Calculated properties

formula  symmetry  experiment  method  result
ThBeB5  P4mm, tetragonal  -  r²SCAN  mass density 6.65 g/cm3; ΔE vs. competing phases 128 meV atom⁻¹; E_coh per atom 6.23 eV/atom; density of states at the Fermi level 0.13 per eV per atom
Rb2Ge2O5  Cc, monoclinic  -  r2SCAN+rVV10  mass density 3.96 g/cm3; ΔE vs. competing phases 24 meV atom⁻¹; E_coh per atom 4.61 eV/atom
Sr2SnCl6  P-62m, hexagonal  -  r2SCAN+rVV10  mass density 3.79 g/cm3; ΔE vs. competing phases 22 meV atom⁻¹; E_coh per atom 4.03 eV/atom
Ca2YbGa2H2  I4/mmm, tetragonal  -  GGA-PBE  mass density 4.78 g/cm3; ΔE vs. competing phases 12 meV atom⁻¹; E_coh per atom 2.69 eV/atom; density of states at the Fermi level 0.46 per eV per atom
MgNi2Be3  P6/mmm, hexagonal  -  r²SCAN  mass density 4.36 g/cm3; ΔE vs. competing phases 88 meV atom⁻¹; E_coh per atom 3.98 eV/atom; density of states at the Fermi level 0.35 per eV per atom
Ir2BeB2  I4/mmm, tetragonal  -  r²SCAN  mass density 12.67 g/cm3; E_coh per atom 6.24 eV/atom; density of states at the Fermi level 0.074 per eV per atom
MgZn3S4  P-43m, cubic  -  r²SCAN  mass density 3.56 g/cm3; ΔE vs. competing phases 19 meV atom⁻¹; E_coh per atom 3.38 eV/atom
AsOBr  P21/m  -  r2SCAN+rVV10  mass density 4.36 g/cm3; ΔE vs. competing phases 82 meV atom⁻¹; E_coh per atom 3.32 eV/atom
KNb3S6  P21/m, monoclinic  -  GGA-PBEsol  mass density 3.63 g/cm3; density of states at the Fermi level 0.46 per eV per atom
Zr2Pt  I4/mmm  -  r²SCAN  mass density 10.49 g/cm3; ΔE vs. competing phases 47 meV atom⁻¹; E_coh per atom 6.47 eV/atom; density of states at the Fermi level 0.48 per eV per atom
LaNiPt4  P-6m2  -  r²SCAN  mass density 15.17 g/cm3; ΔE vs. competing phases 22 meV atom⁻¹; E_coh per atom 5.97 eV/atom; density of states at the Fermi level 0.69 per eV per atom
Ta2BS2  P-3m1, trigonal  -  r²SCAN  mass density 8.47 g/cm3; E_coh per atom 6.66 eV/atom; density of states at the Fermi level 0.26 per eV per atom
LiPCl6  R-3, rhombohedral  -  r2SCAN+rVV10  mass density 2.49 g/cm3; ΔE vs. competing phases 126 meV atom⁻¹; E_coh per atom 2.65 eV/atom
ZrTe  P-6m2, hexagonal  -  r2SCAN+D4  mass density 7.55 g/cm3; ΔE vs. competing phases -46 meV atom⁻¹; density of states at the Fermi level 0.12 per eV per atom
Rb2HfP2  Ibam, orthorhombic  -  r²SCAN  mass density 3.99 g/cm3; ΔE vs. competing phases -38 meV atom⁻¹; E_coh per atom 3.78 eV/atom
La2DyAl  P4/mmm, tetragonal  -  r²SCAN  mass density 6.58 g/cm3; ΔE vs. competing phases 59 meV atom⁻¹; density of states at the Fermi level 0.99 per eV per atom
2H-TaS2  -  density = 6.86 g/cm³ (hexagonal)  optB86b-vdW  mass density 7.09 g/cm3; ΔE vs. competing phases -8 meV atom⁻¹; density of states at the Fermi level 0.79 per eV per atom
GeAs2  Pnma, orthorhombic  -  r²SCAN  mass density 5.18 g/cm3; ΔE vs. competing phases 43 meV atom⁻¹; E_coh per atom 3.23 eV/atom
Ca3SnGe2Te6  Pm, monoclinic  -  r2SCAN+rVV10  mass density 5.13 g/cm3; ΔE vs. competing phases 36 meV atom⁻¹; E_coh per atom 3.77 eV/atom
PdSiAs  P213, cubic  -  r2SCAN+rVV10  mass density 6.66 g/cm3; ΔE vs. competing phases 225 meV atom⁻¹; E_coh per atom 4.28 eV/atom; density of states at the Fermi level 0.65 per eV per atom
RaB2S4  P4/n, tetragonal  -  r2SCAN+rVV10  mass density 4.17 g/cm3; ΔE vs. competing phases 42 meV atom⁻¹; E_coh per atom 4.90 eV/atom
SrCrMoS4  Pm, monoclinic  -  r2SCAN+rVV10  mass density 4.04 g/cm3; ΔE vs. competing phases 149 meV atom⁻¹; E_coh per atom 4.69 eV/atom
ScGaOBr2  Cmcm, orthorhombic  -  r2SCAN+rVV10  mass density 4.05 g/cm3; ΔE vs. competing phases 172 meV atom⁻¹; E_coh per atom 4.54 eV/atom
SrLaAuPb  F-43m, cubic  -  r2SCAN+rVV10  mass density 8.79 g/cm3; E_coh per atom 4.03 eV/atom; density of states at the Fermi level 0.068 per eV per atom
SbTe  P-3m1, trigonal  -  r2SCAN+rVV10  mass density 6.39 g/cm3; ΔE vs. competing phases 2 meV atom⁻¹; E_coh per atom 2.76 eV/atom; density of states at the Fermi level 0.02 per eV per atom
Mg3Au2Sn3  Imm2, orthorhombic  -  r²SCAN  mass density 7.26 g/cm3; ΔE vs. competing phases 106 meV atom⁻¹; E_coh per atom 3.02 eV/atom; density of states at the Fermi level 0.41 per eV per atom
TcNiIr  Cmcm  -  r²SCAN  mass density 14.81 g/cm3; ΔE vs. competing phases 110 meV atom⁻¹; E_coh per atom 6.12 eV/atom; density of states at the Fermi level 0.74 per eV per atom
MgAl3  Pm-3m, cubic  -  r²SCAN  mass density 2.54 g/cm3; ΔE vs. competing phases 17 meV atom⁻¹; E_coh per atom 3.12 eV/atom; density of states at the Fermi level 0.34 per eV per atom
IrPd3Pt4P  Cmcm  -  GGA-PBEsol  mass density 16.79 g/cm3; density of states at the Fermi level 0.87 per eV per atom
LiMg2AlS4  P3m1  -  r²SCAN  mass density 2.33 g/cm3
La7Al  P-6m2, hexagonal  -  r²SCAN  mass density 6.19 g/cm3; E_coh per atom 3.95 eV/atom; density of states at the Fermi level 1.529 per eV per atom
CaNiAl2  Cmcm, orthorhombic  -  r²SCAN  mass density 3.40 g/cm3; ΔE vs. competing phases -18 meV atom⁻¹; E_coh per atom 3.98 eV/atom; density of states at the Fermi level 0.45 per eV per atom